DFT results

1. Tl2Sb3Te6 (R-3m): r2SCAN+rVV10 net moment 0.0 μB/atom
2. CdGa10O16 (R3m): DFT (r2SCAN) net moment 0.0 μB/atom